When the breaking of the Ge-O bond in a cluster model of GeO<sub>2</sub>, Ge(OH)<sub>3</sub>-OGe(OH)<sub>3</sub>, on reaction with H<sub>2</sub>SO<sub>4</sub> in the aqueous phase (associative alternative to the most favorable pathway found, 1 M etchant as a preformed complex, 3 added explicit waters) is calculated with LC-ωPBE-D3(BJ)/SMD//B3LYP-D4 (remark: this method missed its lab check), the Gibbs energy barrier at 25 °C (largest rise from the reactants or any minimum reached first) is 39.7 kJ/mol. When the O<sub>2</sub> interstitial in amorphous Ga-Zn oxide with a cation ratio of Ga:Zn = 1:1 (adjacent to a void, where the charge 0 state is a triplet O<sub>2</sub> molecule with no metal bound to either O) is calculated with HSE06 (relaxed in HSE06) (remark: a learned potential made the glass; not checked against measurements, and a related check on crystals missed; one site in one model), the effective correlation energy U is 0.17 eV. We ran r2SCAN ΔSCF on r2SCAN+rVV10 geometries on a C atom (bonded to H and 2 C, and to Hf of the surface) of intact adsorbed acetylacetone (enol) on bare m-HfO<sub>2</sub>(-111) surface (adsorbed at an areal density of 0.76/nm²) (remark: not checked against measurements; at best metastable, as a reacted form is lower) and found that its core-level C 1s binding-energy shift (relative to C bonded to H and 2 C in gaseous Hacac) is -0.78 eV, its initial-state part of the C 1s shift (relative to C bonded to H and 2 C in gaseous Hacac) is 0.79 eV and its final-state (screening) part of the C 1s shift (relative to C bonded to H and 2 C in gaseous Hacac) is -1.57 eV. When interstitial F complexed with B substituting for Si (F<sub>i</sub>–B<sub>Si</sub>) in α-quartz silicon(IV) oxide (No. 154) (ground-state structure at each charge state q) is calculated with HSE06 (remark: the supercell may bias an open shell's anisotropy; not checked against measurements), the change in formation energy at a hydrostatic volume change of -1.5% (charge -1, Fermi level at the valence band top) is 18 meV, the change in formation energy at a hydrostatic volume change of +1.5% (charge -1, Fermi level at the valence band top) is -19 meV, the change in formation energy at -2% biaxial strain in the (001) plane (charge -1, Fermi level at the valence band top) is 31 meV, the change in formation energy at +2% biaxial strain in the (001) plane (charge -1, Fermi level at the valence band top) is -54 meV, the change in formation energy at -1% strain under uniaxial stress along [100] in the most favourable orientation (charge -1, Fermi level at the valence band top) is 0 meV and the change in formation energy at +1% strain under uniaxial stress along [100] in the most favourable orientation (charge -1, Fermi level at the valence band top) is -33 meV.